Calculated properties

hexagonal CaRh₆As₄ (P6̄m2, hexagonal), r2SCAN structure by r2SCAN+SOC + Boltzmann transport with a constant relaxation time (remark: the same calculation in r2SCAN missed its lab check on Hall coefficients for a constant mean free path) -> ordinary low-field Hall coefficient R_H for B ∥ a at 295 K (negative for electrons) -2.13 ×10⁻¹⁰ m³/C, low-field ordinary Hall coefficient R_H at 295 K for B ∥ c 1.52 ×10⁻¹⁰ m³/C, 295 K ordinary Hall coeff. (low field, avg. over directions, − for electrons, + for holes) -0.916 ×10⁻¹⁰ m³/C
hexagonal close-packed Sr, r2SCAN structure by HSE06 + Boltzmann transport with a constant mean free path (remark: the same calculation in r2SCAN missed its lab check) -> ordinary low-field Hall coefficient R_H for B ∥ a at 295 K (negative for electrons) 7.23 ×10⁻¹⁰ m³/C, low-field ordinary Hall coefficient R_H at 295 K for B ∥ c 21.0 ×10⁻¹⁰ m³/C, 295 K ordinary Hall coeff. (low field, avg. over directions, − for electrons, + for holes) 11.8 ×10⁻¹⁰ m³/C
orthorhombic ZrPdSb (Pnma, orthorhombic), r2SCAN structure, axes b < a < c by LAK + Boltzmann transport with a constant relaxation time (remark: the same calculation in r2SCAN missed its lab check on Hall coefficients for a constant mean free path) -> ordinary low-field Hall coefficient R_H for B ∥ a at 295 K (negative for electrons) 10.9 ×10⁻¹⁰ m³/C, ordinary Hall coefficient for B ∥ b and ω_cτ ≪ 1 at 295 K (R_H < 0 for electrons) 4.34 ×10⁻¹⁰ m³/C, low-field ordinary Hall coefficient R_H at 295 K for B ∥ c 8.86 ×10⁻¹⁰ m³/C, 295 K ordinary Hall coeff. (low field, avg. over directions, − for electrons, + for holes) 8.02 ×10⁻¹⁰ m³/C
cubic Pt₃O₄ (Pm3̄n, cubic), r2SCAN structure by r2SCAN + Boltzmann transport with a constant mean free path (remark: this method missed its lab check; the bands' parts of the mean Hall coefficient nearly cancel, so unequal scattering could change even its sign) -> ordinary R_H (295 K, B → 0) 1.00 ×10⁻¹⁰ m³/C
cubic LiPtIn₂ (Fm3̄m, cubic), r2SCAN structure by LAK + Boltzmann transport with a constant relaxation time (remark: the same calculation in r2SCAN missed its lab check on Hall coefficients for a constant mean free path) -> ordinary R_H (295 K, B → 0) 2.11 ×10⁻¹⁰ m³/C
cubic LuH₂, r2SCAN structure by r2SCAN + Boltzmann transport with a constant mean free path (remark: this method missed its lab check) -> ordinary R_H (295 K, B → 0) 0.137 ×10⁻¹⁰ m³/C
hexagonal CaIn₂ (P6₃/mmc, hexagonal), r2SCAN structure by PBEsol + Boltzmann transport with a constant relaxation time (remark: the same calculation in r2SCAN missed its lab check on Hall coefficients for a constant mean free path; the mean Hall coefficient's sign depends on the scattering that is assumed; so anisotropic that a polycrystal's value can lie far from the mean) -> ordinary low-field Hall coefficient R_H for B ∥ a at 295 K (negative for electrons) 24.1 ×10⁻¹⁰ m³/C, low-field ordinary Hall coefficient R_H at 295 K for B ∥ c 4.48 ×10⁻¹⁰ m³/C, 295 K ordinary Hall coeff. (low field, avg. over directions, − for electrons, + for holes) 17.6 ×10⁻¹⁰ m³/C
orthorhombic SrPdCd₂ (Cmcm, orthorhombic), r2SCAN structure, axes a < c < b by r2SCAN + Boltzmann transport with a constant mean free path (remark: this method missed its lab check; the mean Hall coefficient's sign depends on the scattering that is assumed; the bands' parts of the mean Hall coefficient nearly cancel, so unequal scattering could change even its sign; so anisotropic that a polycrystal's value can lie far from the mean) -> ordinary low-field Hall coefficient R_H for B ∥ a at 295 K (negative for electrons) -0.824 ×10⁻¹⁰ m³/C, ordinary Hall coefficient for B ∥ b and ω_cτ ≪ 1 at 295 K (R_H < 0 for electrons) -0.647 ×10⁻¹⁰ m³/C, low-field ordinary Hall coefficient R_H at 295 K for B ∥ c 1.20 ×10⁻¹⁰ m³/C, 295 K ordinary Hall coeff. (low field, avg. over directions, − for electrons, + for holes) -0.090 ×10⁻¹⁰ m³/C
tetragonal LaCuAl₃ (I4mm, tetragonal), r2SCAN structure by r2SCAN + Boltzmann transport with a constant relaxation time (remark: this method missed its lab check on Hall coefficients for a constant mean free path) -> ordinary low-field Hall coefficient R_H for B ∥ a at 295 K (negative for electrons) 1.58 ×10⁻¹⁰ m³/C, low-field ordinary Hall coefficient R_H at 295 K for B ∥ c 0.644 ×10⁻¹⁰ m³/C, 295 K ordinary Hall coeff. (low field, avg. over directions, − for electrons, + for holes) 1.27 ×10⁻¹⁰ m³/C
Chevrel-phase NaMo₆Se₈, r2SCAN structure by LAK + Boltzmann transport with a constant mean free path (remark: the same calculation in r2SCAN missed its lab check) -> ordinary low-field Hall coefficient R_H for B ∥ a at 295 K (negative for electrons) 14.0 ×10⁻¹⁰ m³/C, low-field ordinary Hall coefficient R_H at 295 K for B ∥ c 7.06 ×10⁻¹⁰ m³/C, 295 K ordinary Hall coeff. (low field, avg. over directions, − for electrons, + for holes) 11.7 ×10⁻¹⁰ m³/C
orthorhombic SrNiIn₄ (Cmcm, orthorhombic), r2SCAN structure, axes a < c < b by r2SCAN+SOC + Boltzmann transport with a constant relaxation time (remark: the same calculation in r2SCAN missed its lab check on Hall coefficients for a constant mean free path) -> ordinary low-field Hall coefficient R_H for B ∥ a at 295 K (negative for electrons) -0.471 ×10⁻¹⁰ m³/C, ordinary Hall coefficient for B ∥ b and ω_cτ ≪ 1 at 295 K (R_H < 0 for electrons) 0.701 ×10⁻¹⁰ m³/C, low-field ordinary Hall coefficient R_H at 295 K for B ∥ c 2.69 ×10⁻¹⁰ m³/C, 295 K ordinary Hall coeff. (low field, avg. over directions, − for electrons, + for holes) 0.973 ×10⁻¹⁰ m³/C
alpha-PtBi₂, r2SCAN structure, axes a < b < c by r2SCAN + Boltzmann transport with a constant mean free path (remark: this method missed its lab check; without dispersion, so weakly bound layers or chains may lie too far apart; the bands' parts of the mean Hall coefficient nearly cancel, so unequal scattering could change even its sign) -> ordinary low-field Hall coefficient R_H for B ∥ a at 295 K (negative for electrons) -2.98 ×10⁻¹⁰ m³/C, ordinary Hall coefficient for B ∥ b and ω_cτ ≪ 1 at 295 K (R_H < 0 for electrons) -10.4 ×10⁻¹⁰ m³/C, low-field ordinary Hall coefficient R_H at 295 K for B ∥ c -8.78 ×10⁻¹⁰ m³/C, 295 K ordinary Hall coeff. (low field, avg. over directions, − for electrons, + for holes) -7.38 ×10⁻¹⁰ m³/C